First-principles data

gas-phase reaction CH3CH2OH + SiH(OSiH3)3 → H2 + Si(OSiH3)3(OCH2CH3), second reactant: a molecular model of a hydride; surface modeled: silica by ωB97X-D3(BJ) -> reacting H-O bond length in reactant 1 0.96 Å, MBO of the reacting H–O bond in reactant 1 0.98, separation between the Si and H atoms of the second reactant's reacting bond 1.47 Å, Mayer bond order of the reacting Si-H bond in the second reactant 0.97, q(Si) (Hirshfeld, reacting atom of reactant 2) 0.56 e
reactant complex of the gas-phase reaction Al(CH3CH(CH3)O)(CH3)2 + SiF(OH)(OSiH3)2 → Al(OSiF(OSiH3)2)(CH3)2 + CH3CH(CH3)OH, singlet; second reactant: a molecular model of a silanol beside a fluoride; surface modeled: silica by ωB97X-D3(BJ) -> H–O separation for the bond created by the reaction 1.62 Å, H-O Mayer bond order (bond formed by the reaction) 0.14
addition reaction MoO2Cl2 + CH3OH → MoO(CH3O)(OH)Cl2 in the gas phase by ωB97X-D3(BJ) -> H···O separation in the product after cleavage of this bond 4.14 Å, Mayer bond order of the broken H-O bond in the product 0.00, length of the newly formed Mo–O bond in the product 1.83 Å, Mayer bond index for the Mo-O bond formed in the product 1.10, length of the newly formed H–O bond in the product 0.96 Å, Mayer bond index for the H-O bond formed in the product 0.94
reactant complex of the gas-phase reaction Hf(CH3O)3Cp + Si(OH)(NH2)3 → Hf(OSi(NH2)3)(CH3O)2Cp + CH3OH, singlet; second reactant: a molecular model of a silanol on nitride; surface modeled: silicon nitride by ωB97X-D3(BJ) -> H–O separation for the bond created by the reaction 1.67 Å, H-O Mayer bond order (bond formed by the reaction) 0.11
the transition state of the gas-phase reaction Hf(CH3O)3Cp + Si(OH)(CH3)(OSiH3)2 → Hf(OSi(CH3)(OSiH3)2)(CH3O)2Cp + CH3OH, singlet path; second reactant: a molecular model of a silanol beside a methyl; surface modeled: a low-k organosilicate by ωB97X-D3(BJ) -> r(H–O) for the bond being formed 1.27 Å, H–O Mayer bond order (forming bond) 0.39
reactant complex of the gas-phase protolysis Cu(acac)2 + N2H4 → Cu(NH2NH)(acac) + Hacac, doublet; Hacac: acetylacetone (enol), acac: acetylacetonate by ωB97X-D3(BJ) -> H–O separation for the bond created by the reaction 2.33 Å, H-O Mayer bond order (bond formed by the reaction) 0.00
transition state of the gas-phase silylation Ir(acac)(cod) + SiH4 → Ir(SiH3)(cod) + Hacac, singlet path, step 2 of 2; Hacac: acetylacetone (enol), acac: acetylacetonate, cod: 1,5-cyclooctadiene by ωB97X-D3(BJ) -> H–O separation for the bond created by the reaction 1.51 Å, H-O Mayer bond order (bond formed by the reaction) 0.11
addition reaction CrO2Cl2 + H2O → CrO(OH)2Cl2 in the gas phase by ωB97X-D3(BJ) -> H···O separation in the product after cleavage of this bond 3.77 Å, Mayer bond order of the broken H-O bond in the product 0.00, length of the newly formed Cr–O bond in the product 1.74 Å, Mayer bond index for the Cr-O bond formed in the product 1.25, length of the newly formed H–O bond in the product 0.97 Å, Mayer bond index for the H-O bond formed in the product 0.91
transition state of the gas-phase reaction CoCp(CO) + Si(OH)(OSiH3)3 → CoH(OSi(OSiH3)3)Cp(CO), singlet path; second reactant: a molecular model of a lone silanol; surface modeled: silica by ωB97X-D3(BJ) -> length of the breaking H–O bond 1.37 Å, H-O Mayer bond order (breaking bond) 0.27, r(Co–H) for the bond being formed 1.48 Å, Co–H Mayer bond order (forming bond) 0.61, r(Co–O) for the bond being formed 1.94 Å, Co–O Mayer bond order (forming bond) 0.52
gas-phase reaction Hf(MeCp)2(CH3)2 + B(OH)(OSiH3)2 → Hf(OB(OSiH3)2)(MeCp)2(CH3) + CH4, second reactant: a molecular model of boron's hydroxyl; surface modeled: silica by ωB97X-D3(BJ) -> separation between the H and O atoms of the second reactant's reacting bond 0.96 Å, Mayer bond order of the reacting H-O bond in the second reactant 0.91
addition reaction MoOCl3 + H2O → Mo(OH)2Cl3 in the gas phase by ωB97X-D3(BJ) -> H···O separation in the product after cleavage of this bond 3.75 Å, Mayer bond order of the broken H-O bond in the product 0.00, length of the newly formed Mo–O bond in the product 1.83 Å, Mayer bond index for the Mo-O bond formed in the product 1.15, length of the newly formed H–O bond in the product 0.97 Å, Mayer bond index for the H-O bond formed in the product 0.92
gas-phase reaction H2O + cyclo[CH2SiH2CH2SiH2] → CH3SiH2CH2SiH2OH, second reactant: a molecular model of a carbosilane ring of two Si; surface modeled: a low-k organosilicate by ωB97X-D3(BJ) -> H···O separation in the product after cleavage of this bond 2.65 Å, Mayer bond order of the broken H-O bond in the product 0.00, length of the newly formed H–C bond in the product 1.10 Å, Mayer bond index for the H-C bond formed in the product 0.93, length of the newly formed Si–O bond in the product 1.66 Å, Mayer bond index for the Si-O bond formed in the product 1.15
the reactant complex of the gas-phase reaction Ru(chd)(CO)2 + Si(OH)2(OSiH3)2 → RuH(OSi(OH)(OSiH3)2)(chd)(CO)2, singlet; second reactant: a molecular model of a geminal silanol; surface modeled: silica; chd: 1,3-cyclohexadiene by ωB97X-D3(BJ) -> H-O bond length (bond that breaks during the reaction) 0.96 Å, Mayer bond order (MBO) of the H–O bond cleaved during the reaction 0.93, Ru–H separation for the bond created by the reaction 5.04 Å, Ru-H Mayer bond order (bond formed by the reaction) 0.00, Ru–O separation for the bond created by the reaction 4.30 Å, Ru-O Mayer bond order (bond formed by the reaction) 0.00
transition state of the gas-phase reaction Hf(CH3O)(MeCp)2(CH3) + Si(NH2)4 → Hf(NHSi(NH2)3)(MeCp)2(CH3) + CH3OH, singlet path; second reactant: a molecular model of an amino group; surface modeled: silicon nitride by ωB97X-D3(BJ) -> r(H–O) for the bond being formed 1.12 Å, H–O Mayer bond order (forming bond) 0.55
reactant-complex minimum on the gas-phase potential energy surface for the addition MoO2F2 + H2O → MoO(OH)2F2, multiplicity: singlet by ωB97X-D3(BJ) -> H-O bond length (bond that breaks during the reaction) 0.97 Å, Mayer bond order (MBO) of the H–O bond cleaved during the reaction 0.97, Mo–O separation for the bond created by the reaction 2.42 Å, Mo-O Mayer bond order (bond formed by the reaction) 0.21, H–O separation for the bond created by the reaction 3.60 Å, H-O Mayer bond order (bond formed by the reaction) 0.00
transition state of the gas-phase reaction Hf(CH3O)(MeCp)2(CH3) + HOSiH2OSiH2OH → Hf(OSiH2OSiH2OH)(MeCp)2(CH3) + CH3OH, singlet path; second reactant: a molecular model of a pair of neighbouring silanols; surface modeled: silica by ωB97X-D3(BJ) -> r(H–O) for the bond being formed 1.23 Å, H–O Mayer bond order (forming bond) 0.41
reactant complex of the gas-phase protolysis Rh(acac)(cod) + HI → Rh(cod)I + Hacac, singlet; Hacac: acetylacetone (enol), acac: acetylacetonate, cod: 1,5-cyclooctadiene by ωB97X-D3(BJ) -> H–O separation for the bond created by the reaction 2.62 Å, H-O Mayer bond order (bond formed by the reaction) 0.00
gas-phase reaction CH3CH2SH + Si(OH)(OSiH3)3 → H2O + Si(OSiH3)3(SCH2CH3), second reactant: a molecular model of a lone silanol; surface modeled: silica by ωB97X-D3(BJ) -> d(H–O) of the new bond in the first product 0.96 Å, Mayer bond order (MBO) of the newly formed H–O bond in the first product 1.00, interatomic distance R(Si-S) of the newly created bond in the second product 2.11 Å, Mayer bond index for the Si-S bond formed in the second product 1.16, q(Si) (Hirshfeld, reaction site, second product) 0.52 e
the reactant complex of the gas-phase reaction Mo(cyclo[CH2CHCHCHCHCHCH])(CO)2 + Si(OH)(NH2)3 → MoH(cyclo[CH2CHCHCHCHCHCH])(OSi(NH2)3)(CO)2, singlet; second reactant: a molecular model of a silanol on nitride; surface modeled: silicon nitride by ωB97X-D3(BJ) -> H-O bond length (bond that breaks during the reaction) 0.97 Å, Mayer bond order (MBO) of the H–O bond cleaved during the reaction 0.89, Mo–H separation for the bond created by the reaction 2.76 Å, Mo-H Mayer bond order (bond formed by the reaction) 0.03, Mo–O separation for the bond created by the reaction 3.47 Å, Mo-O Mayer bond order (bond formed by the reaction) 0.00
gas-phase reaction CH3CH2OH + cyclo[OSiH2OSiH2OSiH2OSiH2] → CH3CH2OSiH2OSiH2OSiH2OSiH2OH, second reactant: a molecular model of a siloxane ring of four Si; surface modeled: silica by ωB97X-D3(BJ) -> reacting H-O bond length in reactant 1 0.96 Å, MBO of the reacting H–O bond in reactant 1 0.98, separation between the Si and O atoms of the second reactant's reacting bond 1.63 Å, Mayer bond order of the reacting Si-O bond in the second reactant 1.12, q(Si) (Hirshfeld, reacting atom of reactant 2) 0.5 e
addition reaction MoO2F2 + CH3OH → MoO(CH3O)(OH)F2 in the gas phase by ωB97X-D3(BJ) -> H···O separation in the product after cleavage of this bond 3.43 Å, Mayer bond order of the broken H-O bond in the product 0.00, length of the newly formed Mo–O bond in the product 1.83 Å, Mayer bond index for the Mo-O bond formed in the product 1.09, length of the newly formed H–O bond in the product 0.97 Å, Mayer bond index for the H-O bond formed in the product 0.94
the transition state of the gas-phase reaction H2O + SiF(OSiH3)3 → HF + Si(OH)(OSiH3)3, singlet path; second reactant: a molecular model of a fluoride; surface modeled: silica by ωB97X-D3(BJ) -> length of the breaking H–O bond 1.07 Å, H-O Mayer bond order (breaking bond) 0.66, length of the breaking Si–F bond 2.04 Å, Si-F Mayer bond order (breaking bond) 0.48, r(H–F) for the bond being formed 1.34 Å, H–F Mayer bond order (forming bond) 0.27
gas-phase reaction MoOF4 + HOSiH2OSiH2OH → Mo(OSiH2OSiH2OH)(OH)F4, second reactant: a molecular model of a pair of neighbouring silanols; surface modeled: silica by ωB97X-D3(BJ) -> H···O separation in the product after cleavage of this bond 3.13 Å, Mayer bond order of the broken H-O bond in the product 0.00, length of the newly formed Mo–O bond in the product 1.83 Å, Mayer bond index for the Mo-O bond formed in the product 1.02, length of the newly formed H–O bond in the product 1.00 Å, Mayer bond index for the H-O bond formed in the product 0.86
the gas-phase reaction Ru(chd)(CO)2 + SiH3OH → RuH(OSiH3)(chd)(CO)2, second reactant: a molecular model of a lone silanol, in its smallest model; surface modeled: silica; chd: 1,3-cyclohexadiene by ωB97X-D3(BJ) (remark: the path may end in a higher isomer of the product) -> H···O separation in the product after cleavage of this bond 3.66 Å, Mayer bond order of the broken H-O bond in the product 0.02, length of the newly formed Ru–H bond in the product 1.59 Å, Mayer bond index for the Ru-H bond formed in the product 0.79, length of the newly formed Ru–O bond in the product 2.13 Å, Mayer bond index for the Ru-O bond formed in the product 0.59